- single oxygen vacancy near the interface between (100)-oriented orthorhombic Hf<sub>0.5</sub>Zr<sub>0.5</sub>O<sub>2</sub> and the amorphous SiO<sub>2</sub> beneath it, 0.3 Å into the orthorhombic Hf0.5Zr0.5O2 from interface 2, at a site bonded to 1 Hf + 1 Si + 1 Zr: HSE06 hybrid DFT (remark: one site in one model; the defect moves or rebonds away from this site; this method missed its lab check) isotropic Zr-91 hyperfine coupling of the atom with the most spin (charge state +1) -36.8 MHz